crystal & case & theory & remark & result \\
\hline
clean NiSi(010) surface (indexed in Pnma with b as the shortest axis) & surface Si atom (bonded to 4 Ni and Si, and to C of the adsorbate; 0.1 Å above the adsorbate-free surface's top heavy atom) beside intact adsorbed CF2, coverage 0.89 per nm² & PBEsol ΔSCF on r2SCAN+rVV10 geometries & its lab check passed, but had no case like this; the thin slab distorts; the surface is metastable, as it has a lower form; at best metastable, as a reacted form is lower; a bond of the surface opens & core-level Si 2p3/2 binding energy (from the Fermi level, calibrated to one measured line) 99.43 eV; core-level Si 2p3/2 binding-energy shift (relative to the substrate's own line) -0.34 eV \\
dimerized Si(100) (2×1) with a monolayer of Cl, one on each dimer atom & surface Si atom (bonded to Cl and 3 Si; 1.9 Å below the adsorbate-free surface's top heavy atom) beside reacted Zr(NMe2)4 (split into C6H18ClN3Zr (with Cl from the slab, with no bond to the surface) and C2H6N (on Si)), coverage 0.85 per nm² & PBEsol ΔSCF on r2SCAN+rVV10 geometries & its lab check passed, but had no case like this; other products may be lower; less sure, as electrons probably drifted into a level that the hole pulls down & core-level Si 2p3/2 binding energy (from the vacuum level of the adsorbate-free surface, calibrated to one measured line) 105.86 eV; core-level Si 2p3/2 binding-energy shift (relative to the substrate's own line) 0.85 eV \\
amorphous SiO2 with 4.1 Si-CH3 groups/nm² & surface Si atom (bonded to 2 O and C, and to O of the adsorbate; 1.9 Å below the adsorbate-free surface's top heavy atom) beside reacted OH (bonded to the surface, from which CH3 came loose), coverage 0.69 per nm² & HSE06 ΔSCF on r2SCAN+rVV10 geometries & its lab check passed, but had no case like this; one small patch, and a learned potential made the glass; other products may be lower & core-level Si 2p3/2 binding energy (from the vacuum level of the adsorbate-free surface, calibrated to one measured line) 107.49 eV; core-level Si 2p3/2 binding-energy shift (relative to the substrate's own line) -0.62 eV \\
amorphous Si3N4 (NH2: 4.3 nm⁻², NH: 4.3 nm⁻²) & surface Si atom (bonded to 3 N, and to N of the adsorbate; 1.3 Å below the adsorbate-free surface's top heavy atom) beside intact adsorbed Zr(NMe2)4, coverage 0.86 per nm² & PBEsol ΔSCF on r2SCAN+rVV10 geometries & its lab check passed, but had no case like this; one small patch, and a learned potential made the glass; the surface is metastable, as it has a lower form; partly dissociated, with a bond stretched by over 18%; a bond of the surface opens & core-level Si 2p3/2 binding energy (from the vacuum level of the adsorbate-free surface, calibrated to one measured line) 105.75 eV; core-level Si 2p3/2 binding-energy shift (relative to the substrate's own line) 0.64 eV \\
bare CoSi2(111), ending in a Si-Co-Si trilayer & surface Si atom (bonded to 3 Co and 3 Si, and to F of the adsorbate; 0.1 Å below the adsorbate-free surface's top heavy atom) beside adsorbed atomic F, coverage 0.91 per nm² & PBEsol ΔSCF on r2SCAN+rVV10 geometries & its lab check passed, but had no case like this & core-level Si 2p3/2 binding energy (from the Fermi level, calibrated to one measured line) 99.87 eV; core-level Si 2p3/2 binding-energy shift (relative to the substrate's own line) 0.30 eV \\
bare NiAl(110) & Si atom (in C2H6ClSi; bonded to 2 C and Cl, and to Ni of the surface) of reacted SiMe2Cl2 (split into C2H6ClSi (on Al and Ni) and Cl (on Al and Ni)), coverage 1.08 per nm² & r2SCAN ΔSCF on r2SCAN+rVV10 geometries & its lab check passed, but had no case like this; other products may be lower & core-level Si 2p3/2 binding energy (from the Fermi level, calibrated to one measured line) 100.29 eV \\
Si0.5Ge0.5(100)-(2×1) slab whose dimer atoms each carry one H & surface Si atom (bonded to Si and 2 Ge, and to O of the adsorbate; 2.6 Å below the adsorbate-free surface's top heavy atom) beside reacted MoO2Cl2 (split into Cl2HMoO (with H from the slab, on Ge) and O (on Si)), coverage 0.82 per nm² & r2SCAN ΔSCF on r2SCAN+rVV10 geometries & its lab check passed, but had no case like this; one random arrangement of the alloy; other products may be lower & core-level Si 2p3/2 binding energy (from the vacuum level of the adsorbate-free surface, calibrated to one measured line) 104.78 eV; core-level Si 2p3/2 binding-energy shift (relative to the substrate's own line) 0.82 eV; initial-state part of the Si 2p3/2 shift (relative to the substrate's own line) 0.52 eV; final-state (screening) part of the Si 2p3/2 shift (relative to the substrate's own line) 0.30 eV \\
bare, unpassivated (-111) surface of the monoclinic polymorph of HfO2 & Si atom (in C3H9Si; bonded to 3 C, and to O of the surface) of the adsorbed product of the step SiMe3(NMe2) → SiMe3* + NMe2*, coverage 0.76 per nm² & r2SCAN ΔSCF on r2SCAN+rVV10 geometries & its lab check passed, but had no case like this; the product may have lower forms & core-level Si 2p3/2 binding energy (from the vacuum level of the adsorbate-free surface, calibrated to one measured line) 106.07 eV \\
hydroxylated (-111) face of monoclinic-phase ZrO2 bearing 4.5 bridging OH groups per square nanometer & Si atom (in C3H9Si; bonded to 3 C, and to O of the surface) of the adsorbed product of the step O-H* + SiMe3(NMe2) → O-SiMe3* + HNMe2, coverage 0.75 per nm² & HSE06 ΔSCF on r2SCAN+rVV10 geometries & its lab check passed, but had no case like this; the product may have lower forms & core-level Si 2p3/2 binding energy (from the vacuum level of the adsorbate-free surface, calibrated to one measured line) 105.49 eV \\